Computed values

We ran PBEsol on a two-dimensional structure of W2MoS3Se3 (remark: doubtful) and found that its conduction band minimum below the vacuum level is 3.77 eV.
We ran HSE06 on a two-dimensional structure of SbAsSeTe2 (remark: doubtful) and found that its conduction band minimum below the vacuum level is 3.99 eV.
When a sheet of MoSeTe is calculated with r2SCAN (remark: doubtful), the conduction band minimum below the vacuum level is 4.21 eV.
When a two-dimensional structure of ordered PbS0.5Se0.5 (uniaxially strained in-plane by +2%, normal to a shortest lattice vector) is calculated with LDA (remark: doubtful), the conduction band minimum below the vacuum level is 3.40 eV.
We ran r2SCAN on a two-dimensional structure of cadmium diiodide (biaxial in-plane strain ε = -1%) and found that its conduction band minimum below the vacuum level is 3.73 eV.
We ran HSE06@PBE on a two-dimensional structure of aluminium trichloride (biaxial in-plane strain ε = -1%) and found that its conduction band minimum below the vacuum level is 1.74 eV.
When a sheet of SnSe is calculated with r2SCAN, the conduction band minimum below the vacuum level is 3.24 eV.
When a two-dimensional structure of gallium monosulfide is calculated with PBE+D3, the conduction band minimum below the vacuum level is 3.70 eV.
When a two-dimensional structure of MgPbO2 (biaxial in-plane strain ε = +2%) is calculated with HSE06@PBE (remark: doubtful), the conduction band minimum below the vacuum level is 2.23 eV.
We ran r2SCAN on a sheet of As2Se3 (remark: doubtful: it relaxed to a cell whose proportions differ from the given one's by over 8%) and found that its conduction band minimum below the vacuum level is 3.61 eV.
We ran PBE+D3(BJ) on a two-dimensional structure of GeSSe (biaxial in-plane strain ε = +3%) (remark: doubtful) and found that its conduction band minimum below the vacuum level is 6.03 eV.
When a two-dimensional structure of moly disulfide (ΔL/L0 = +1.6% along the in-plane direction orthogonal to a shortest lattice vector, other dimensions clamped) is calculated with PBEsol, the conduction band minimum below the vacuum level is 4.26 eV.
We ran PBEsol on a two-dimensional structure of platinum ditelluride and found that its conduction band minimum below the vacuum level is 4.04 eV.
We ran LDA on a two-dimensional structure of ordered AlTe0.25Se0.5S0.25 (remark: doubtful) and found that its conduction band minimum below the vacuum level is 4.21 eV.
We ran MS2 on a sheet of SnSSe (+2.25% uniaxial strain in its plane, at right angles to a shortest lattice vector) and found that its conduction band minimum below the vacuum level is 5.33 eV.
When a two-dimensional structure of ordered AlSe0.5S0.5 (biaxial in-plane strain ε = -1.5%) is calculated with PBEsol (remark: doubtful), the conduction band minimum below the vacuum level is 4.16 eV.
We ran RPBE on a sheet of Ge2TeSe (-1% uniaxial strain along a shortest lattice vector) (remark: doubtful) and found that its conduction band minimum below the vacuum level is 3.30 eV.
We ran HSE06 on a two-dimensional structure of stannic sulfide and found that its conduction band minimum below the vacuum level is 5.02 eV.
When a two-dimensional structure of ZrSn2S6 is calculated with LAK, the conduction band minimum below the vacuum level is 5.55 eV.
We ran HSE06 on a two-dimensional structure of HgGeTe2 (biaxial in-plane strain ε = +2.4%) (remark: doubtful) and found that its conduction band minimum below the vacuum level is 4.86 eV.
We ran PBEsol on a sheet of HfSSe and found that its conduction band minimum below the vacuum level is 5.06 eV.
When a two-dimensional structure of ZrSn2PtSe8 (biaxial in-plane strain ε = +1.5%) is calculated with PBEsol, the conduction band minimum below the vacuum level is 5.56 eV.
When a sheet of W2MoS6 is calculated with HSEsol, the conduction band minimum below the vacuum level is 3.81 eV.
We ran revTPSS on a sheet of WMoSe4 and found that its conduction band minimum below the vacuum level is 3.66 eV.